According to HSE06, Ba<sub>3</sub>GeS<sub>4</sub>O (space group R3m) (remark: doubtful: it includes the strain energy of another functional's geometry) has a mixing enthalpy with respect to P-43m Ba<sub>3</sub>GeO<sub>5</sub> and P-43m Ba<sub>3</sub>GeS<sub>5</sub> of -4.340 meV per atom.